| Formula | System | Theory | Remark | Result |
|---|---|---|---|---|
| h-BN (monolayer) | reaction NH3 → NH2* + H* (dissociative adsorption), computational cell spanning 1.35 nm^2 | RPBE//r2SCAN+rVV10 | not checked against measurements | reactant adsorption energy (negative if bound) 0.07 eV; ΔE from reactants at infinite separation to product 1.88 eV |
| hydroxylated α-cristobalite SiO₂(101) (single silanols, 4.9 OH/nm²) | reaction O-H* + Al(iBu)3 → O-Al(iBu)2* + isobutane (first ligand exchange), computational cell spanning 1.63 nm^2 | r2SCAN+rVV10 | not checked against measurements | reactant adsorption energy (negative if bound) -1.47 eV; ΔE from infinitely separated reactants to infinitely separated products -2.66 eV; reaction energy ΔE at the best site sampled, with reactants and products at infinite separation -2.97 eV; ΔE (separated reactants → adsorbed products, before desorption) -2.98 eV; volatile by-product desorption energy 0.33 eV |
| H-covered Si(111) | reaction GeCl4(g) + H* → GeCl3* + HCl(g) (exchange with a surface group; the two bonds swap partners) at a surface Si atom, 1.15 nm² cell | HSE06-D3(BJ)//r2SCAN+rVV10 | not checked against measurements | adsorption energy before reaction (negative if bound) -0.43 eV; reaction energy after desorption of the gaseous product, relative to the separated reactants -0.42 eV; reaction energy ΔE, separated reactants → adsorbed products (before desorption) -0.68 eV; energy of desorption of the gaseous product 0.26 eV |
| clean Ge(001)-(2×1) | reaction H2S(g) → SH* + H* (dissociative adsorption) at the two atoms of one dimer (bare Ge and bare Ge), 2.56 nm² simulation cell | r2SCAN+rVV10 | not checked against measurements | adsorption energy before reaction (negative if bound) -0.79 eV; overall reaction energy, from the separated reactants to the product -1.73 eV |
| F-terminated α-Al₂O₃(0001) (10.2 F/nm²) | ligand transfer F* + Zn(C2H5)2 → C2H5* + ZnF(C2H5), which hands C2H5 to a top Al atom (originally bonded to 2 O and 2 F), in-plane supercell area: 1.37 nm2 | RPBE//r2SCAN+rVV10 | not checked against measurements; the starting site has a lower form | adsorption energy before reaction (negative if bound) 0.50 eV; ΔE_r from isolated reactants to desorbed products 0.57 eV; reaction energy before product desorption, relative to the separated reactants 0.36 eV; ΔE_des of the gaseous product 0.21 eV |
| bare wurtzite ZnO(10-10) | reaction SiH(NMe2)3 → SiH(NMe2)2* + NMe2* (dissociative adsorption), 1.34 nm² cell | r2SCAN+rVV10 | not checked against measurements | adsorption energy before reaction (negative if bound) -2.46 eV; overall reaction energy, from the separated reactants to the product -2.13 eV; reaction energy relative to the separated reactants, product at the best site found -2.66 eV |
| bare (100) facet of MgO | ligand transfer O* + Hacnac → O-H* + acnac* (acnac = 4-iminopent-2-en-2-olate), which hands acnac to a top Mg atom (originally bonded to 5 O), in-plane supercell area: 1.41 nm2 | rev-vdW-DF2//r2SCAN+rVV10 | not checked against measurements | adsorption energy before reaction (negative if bound) -0.93 eV; energy change of reaction from isolated reactants to product, with the surface in its lowest-energy structure found -0.72 eV |
| (0001) face of β-Si₃N₄ bearing 6.0 NH₂ and 6.0 NH per 100 Å² | reaction N-H* + Pt(MeCp)Me3 → N-Pt(MeCp)Me2* + CH4 (first ligand exchange), computational cell spanning 1.50 nm^2 | HSE06-D3(BJ)//r2SCAN+rVV10 | not checked against measurements | reactant adsorption energy (negative if bound) -0.71 eV; ΔE from infinitely separated reactants to infinitely separated products 0.20 eV; reaction energy ΔE at the best site sampled, with reactants and products at infinite separation -0.10 eV; ΔE (separated reactants → adsorbed products, before desorption) 0.17 eV; volatile by-product desorption energy 0.03 eV |
| otherwise clean GaN(101̄0) with one Al placed in the nearest top site of like kind that is not bonded to the site | reaction NH3(g) + CH3* → NH2* + CH4(g) (exchange with a surface group; the molecule's H atom bonds to the surface group's C atom, and the rest of the molecule stays on the surface) at a surface Ga atom, neighbouring N site occupied by H, cell area 1.32 nm² | rev-vdW-DF2//r2SCAN+rVV10 | not checked against measurements | adsorption energy before reaction (negative if bound) -1.88 eV; reaction energy after desorption of the gaseous product, relative to the separated reactants -0.82 eV; reaction energy ΔE, separated reactants → adsorbed products (before desorption) -0.60 eV |
| otherwise bare AlN(112̄0) surface | reaction H2O(g) + Cl* → OH* + HCl(g) (exchange with a surface group; the molecule's H atom bonds to the surface group's Cl atom, and the rest of the molecule stays on the surface) at a surface Al atom, with H bonded to a neighboring N, cell area 1.07 nm² | r2SCAN+rVV10 | not checked against measurements | reactant adsorption energy (negative if bound) -2.14 eV; ΔE from infinitely separated reactants to infinitely separated products 0.41 eV |
| TiN(111), with a full layer of NH in the places of the next N | reaction N-TiBr3* + NH3 → N-TiBr2(NH2)* + HBr (co-reactant's ligand exchange; following N-H* + TiBr4 → N-TiBr3* + HBr; the grafted Ti is bonded to one N and two NH of the surface), 0.93 nm² simulation cell | r2SCAN+rVV10 | not checked against measurements | adsorption energy before reaction (negative if bound) -0.71 eV; reaction energy after desorption of the gaseous product, relative to the separated reactants 1.22 eV; overall reaction energy at the best site found, separated reactants to separated products 0.99 eV; reaction energy ΔE, separated reactants → adsorbed products (before desorption) 0.94 eV; energy of desorption of the gaseous product 0.28 eV |
| CoCl2(10-14) with one added CoCl2 unit | ligand transfer Cl* + HCOOH → HCOO* + HCl, which hands HCOO to the added Co atom (originally bonded to 4 Cl), 1.49 nm² cell | r2SCAN+rVV10 | not checked against measurements | adsorption energy before reaction (negative if bound) -1.42 eV; ΔE_r from isolated reactants to desorbed products -0.04 eV; reaction energy before product desorption, relative to the separated reactants -0.35 eV; ΔE_des of the gaseous product 0.30 eV; ΔE_r between separated reactants and separated products, surface in its lowest-lying structure found -0.20 eV |
| bare InP (110) surface | reaction Te(C2H5)2(g) → TeC2H5* + C2H5* (dissociative adsorption; TeC2H5 goes to the In atom and C2H5 to the P atom) at two bonded surface atoms (bare In and bare P), computational cell spanning 1.47 nm^2 | RPBE//r2SCAN+rVV10 | not checked against measurements | reactant adsorption energy (negative if bound) -0.27 eV; ΔE from reactants at infinite separation to product -0.49 eV |
| Si₀.₅Ge₀.₅(100)(2×1) with one F per dimer atom | etch step (*Ge)GeF3 + HF(g) → *GeH + GeF4(g) (HF breaking the last Ge-Ge back bond; once the site has reacted with 2 F2), in-plane supercell area: 1.22 nm2 | HSE06-D3(BJ)//r2SCAN+rVV10 | not checked against measurements; one random arrangement of the alloy | adsorption energy before reaction (negative if bound) -0.36 eV; ΔE_r from isolated reactants to desorbed products 0.40 eV; reaction energy before product desorption, relative to the separated reactants -0.03 eV; ΔE_des of the gaseous product 0.43 eV |
| otherwise hydrogen-covered Si₀.₇₅Ge₀.₂₅(001)-(2×1) surface | reaction Ge2H6(g) → GeH3* + GeH3* (dissociative adsorption) at the two atoms of one dimer (bare Si and bare Si), 2.41 nm² simulation cell | HSE06-D3(BJ)//r2SCAN+rVV10 | not checked against measurements; one random arrangement of the alloy | adsorption energy before reaction (negative if bound) -0.71 eV; reaction energy relative to the separated reactants, product at the best site found -2.87 eV |
| pristine rutile GeO₂(110) | etch step CH2F2(g) → CH2F (on 1 O) + F (on 1 Ge) (CH2F2 breaking its C-F bond), lateral cell size: 1.07 nm² | r2SCAN+rVV10 | not checked against measurements; sensitive to the slab's thickness | reactant adsorption energy (negative if bound) -0.85 eV; energy of the product state with respect to the non-interacting reactants -2.03 eV |